Task: estimate the BLYP result for the GaAu2LaSi (100) surface (P4/nmm, no. 129) (film thickness 10.8 Å) (remark: doubtful: it includes the strain energy of another functional's geometry).
Answer: γ_surf 0.7 J m-2

Q: What does HSE12s give for a (10-10) slab of GaSc3 (ca. 11 Å thick, outermost scandium exchanged for iron)?
A: The total magnetic moment per atom is 0.9 μB/atom.